crystal  case  theory  shortest bond from adsorbate N to surface Ir [Å]  largest change in N-H bond length on adsorption [Å]
NH/Ir(111), clean surface  molecular adsorbate, areal density 0.98 nm⁻²  r2SCAN+rVV10  2.00  -0.024